First-principles data

tetragonal InMg$_{2}$Sc (space group P4/mmm, no. 123) by r2SCAN meta-GGA → imaginary part of the interband dielectric function at 0.5 eV 31, imaginary part of the interband dielectric function at 0.75 eV 22, imaginary part of the interband dielectric function at 1 eV 19, imaginary part of the interband dielectric function at 1.25 eV 18, imaginary part of the interband dielectric function at 1.5 eV 16, imaginary part of the interband dielectric function at 2 eV 17
LaIr2Zn2 (space group P4/mmm) by r2SCAN meta-GGA → imaginary part of the interband dielectric function at 0.5 eV 30, imaginary part of the interband dielectric function at 0.75 eV 27, imaginary part of the interband dielectric function at 1 eV 30, imaginary part of the interband dielectric function at 1.25 eV 36, imaginary part of the interband dielectric function at 1.5 eV 37, imaginary part of the interband dielectric function at 2 eV 23
Sc2NbZn (space group P4/mmm) by r2SCAN meta-GGA → imaginary part of the interband dielectric function at 3 eV 14, imaginary part of the interband dielectric function at 5 eV 7.1
tetragonal AlRh$_{2}$Ca (space group P4/mmm, no. 123) by r2SCAN meta-GGA → imaginary part of the interband dielectric function at 3 eV 7.7, imaginary part of the interband dielectric function at 5 eV 6.7
monoclinic Tl$_{2}$F$_{5}$ (space group C2/c, no. 15) by r2SCAN meta-GGA → imaginary part of the interband dielectric function at 3 eV 0.01, imaginary part of the interband dielectric function at 5 eV 1.8
ScNiB4 (space group I4/mmm) by r2SCAN meta-GGA → imaginary part of the interband dielectric function at 3 eV 12, imaginary part of the interband dielectric function at 5 eV 7.4
tetragonal AuPd$_{2}$ (space group I4/mmm, no. 139) by r2SCAN meta-GGA → imaginary part of the interband dielectric function at 3 eV 10, imaginary part of the interband dielectric function at 5 eV 5.0
monoclinic In$_{21}$Pd$_{10}$Pr$_{4}$ (space group C2/m, no. 12) by r2SCAN meta-GGA → imaginary part of the interband dielectric function at 3 eV 14, imaginary part of the interband dielectric function at 5 eV 6.5